Calculated properties

compound; symmetry; system; theory; remark; limiting barrier from CdTe by HSE06 [eV]; barrier for electrons from CdTe by HSE06 at the most stable face [eV]
InGaS3; P61; (10-10) surface; band alignment (HSE06, as a correction to r2SCAN+rVV10); about 0.3 eV less on a face of like energy; 0.66; 0.66